When an ordered monolayer of the phosphonic acid C6H7O3P (R-PO(OH)2 → RPO3* + H2, R = phenyl) on (111) face of bare copper (5.21 molecules per nm², 2 per cell) is calculated with rev-vdW-DF2 (remark: not checked against measurements), the φ (uncoated substrate) is 5.07 eV. When an ordered monolayer of the carboxylic acid C12H24O3 (R-COOH → RCOO* + ½ H2, R = 11-hydroxyundecyl) on bare W(110) (3.54 molecules per nm², 1 per cell) is calculated with r2SCAN+rVV10 on rev-vdW-DF2 geometries (remark: not checked against measurements), the φ (uncoated substrate) is 5.02 eV. When an ordered monolayer of the alkyne C6H10 (R-C≡CH → RCC* + ½ H2, R = butyl) on bare Co(0001) (4.76 molecules per nm², 1 per cell) is calculated with optB88-vdW on rev-vdW-DF2 geometries (remark: not checked against measurements; noisy by about 0.05 eV), the φ (uncoated substrate) is 5.23 eV. When an ordered monolayer of the thiol C4H10S (R-SH → RS* + ½ H2, R = butyl) on (111) face of bare gold (4.58 molecules per nm², 1 per cell) is calculated with rev-vdW-DF2 (remark: not checked against measurements; without the herringbone reconstruction), the φ (uncoated substrate) is 5.44 eV. We ran rev-vdW-DF2 on an ordered monolayer of the carboxylic acid C7H6O2 (R-COOH → RCOO* + ½ H2, R = phenyl) on (110) face of bare molybdenum (4.09 molecules per nm², 2 per cell) (remark: not checked against measurements) and found that its φ (uncoated substrate) is 4.85 eV. We ran optB88-vdW on rev-vdW-DF2 geometries on an ordered monolayer of the thiol C2H6S (R-SH → RS* + ½ H2, R = ethyl) on (0001) face of bare ruthenium (4.54 molecules per nm², 2 per cell) (remark: not checked against measurements; noisy by about 0.05 eV) and found that its φ (uncoated substrate) is 5.32 eV. When an ordered monolayer of the thiol C18H38S (R-SH → RS* + ½ H2, R = octadecyl) on unfunctionalized TiN(100) (3.2 molecules per nm², 2 per cell) is calculated with optB88-vdW on rev-vdW-DF2 geometries (remark: not checked against measurements; noisy by about 0.05 eV), the φ (uncoated substrate) is 3.20 eV.